Calculated properties

Crystal  Symmetry  Theory  Result
Mg2PdAu5  Pbam  DFT-r2SCAN  mean Mg Bader volume 5.5 Å3; mean Pd Bader volume 18.3 Å3; mean Au Bader volume 21.0 Å3
Y2Au7Al12  P-3, #147  DFT-r2SCAN  bulk resistivity times mean free path along the axis where the product is largest 26.3 ×10⁻¹⁶ Ω m²
MgNi2RhB  P4/mmm, #123  DFT-r2SCAN  E_f -0.4 eV/atom
Sc3Co5B2  P4/mbm, #127  DFT-r2SCAN  nearest-neighbour Co–B distance 2.05 Å; nearest-neighbour Sc–B distance 2.60 Å; nearest-neighbour Sc–Co distance 2.62 Å